DFT results

TiNb₂Pt₄Al (R-3m, No. 166), with the lattice vectors of TiNb₂Ru₄Al by MS2 -> mean density of states in a window of roughly ±0.2 eV centred on E_F 0.706 states/eV per atom
Sr2OsBiO6 (R-3) by LAK (remark: doubtful: the run may have ended in a false, metastable or unconverged electronic or spin state) -> mean density of states in a window of roughly ±0.2 eV centred on E_F 0.841 states/eV per atom, maximum site-projected spin moment 0.000 Bohr magnetons
Tl₂WBr₆ (Fm-3m, No. 225), biaxial ε_∥ = -2%, (111) plane by vdW-DF3-opt1 -> mean density of states in a window of roughly ±0.2 eV centred on E_F 0.964 states/eV per atom, total energy per atom referenced to zero strain 3.913 meV atom⁻¹, ⟨σ_∥⟩ (tension positive) -1.166 GPa
KHgBr₃ (Pm-3m, No. 221) by SCAN -> mean density of states in a window of roughly ±0.2 eV centred on E_F 0.146 states/eV per atom